Task: estimate the PBEsol result for Na$_3$Bi$_2$ (C2/c, #15) (+1.2% uniaxial deformation along [100]) (remark: doubtful).
Answer: density of states N(E) averaged over approximately E$_F$ ± 0.2 eV 0.297 states/eV per atom

Q: What does r²SCAN give for In$_2$Al$_3$BN$_6$ (Cm, #8)?
A: The electron band mass is 0.27 m_e.

Task: estimate the HSE06 result for CdZnS2 (P3m1) (+1% biaxial strain in the (0001) plane).
Answer: calculated E$_g$^dir 2.543 eV

Task: estimate the PBEsol result for a two-dimensional crystal of GaSe (in the GaTe lattice).
Answer: direction-averaged hole mass m$_h$ (harmonic mean) 2.234 m_e

Task: estimate the PET-OMAD-S (machine-learned potential) result for Sn2GeSi (P3m1).
Answer: bulk modulus 53 GPa

Q: What does WC give for VPtSi (F-43m) (on the lattice of VCoSi)?
A: The density of states N(E) averaged over approximately E$_F$ ± 0.2 eV is 0.831 states/eV per atom, the mean carrier speed at the Fermi energy is 2.476 10⁵ m/s, the spin polarisation near the Fermi level is 19.42 % and the maximum atom-resolved spin moment is 0.536 Bohr magnetons.

Task: estimate the PBEsol result for VNbO$_4$ (Cmmm, #65) (+2% biaxial (010) strain at constant perpendicular cell length).
Answer: density of states N(E) averaged over approximately E$_F$ ± 0.2 eV 0.585 states/eV per atom, spin polarisation near the Fermi level 84.84 %, maximum atom-resolved spin moment 1.569 Bohr magnetons, elastic strain energy 14.79 meV/atom and average in-plane stress (σ$_{xx}$ + σ$_{yy}$)/2 (tensile > 0) 10.91 GPa

Q: What does PBE give for NbGeO$_4$ (Cmmm, #65)?
A: The lowest q = 0 optical phonon frequency ν$_{opt}$ (minus sign if imaginary) is 137.2 1/cm.

Q: What does r²SCAN give for W$_2$MoC$_3$ (P-6m2, #187) (ε = +2% along [11-20], all other strain components zero)?
A: The mean nearest-neighbor separation is 2.203 angstrom, the shortest Mo–neighbor distance in the first coordination shell is 2.204 angstrom and the longest Mo bond length in the first coordination shell is 2.218 angstrom.

Task: estimate the PBEsol result for ZrMoO$_5$ (Pm, #6) (remark: doubtful).
Answer: electron band mass 0.66 m_e

Q: What does PBE give for ordered GaAs$_{0.5}$Sb$_{0.5}$ (R3m, #160) (in the In$_2$AsSb lattice)?
A: The mean nearest-neighbor separation is 2.711 angstrom and the mean bond length between the Ga site and its 4 nearest neighbours is 2.780 angstrom.

Q: What does PBEsol give for Cs3HoBr6 (Fm-3m) (at 1.5 GPa)?
A: The cell length a is 11.80 angstrom, the calculated density is 4.217 g/cm³, the mean nearest-neighbor separation is 3.050 angstrom and the mean bond length between the Ho site and its 6 nearest neighbours is 2.706 angstrom.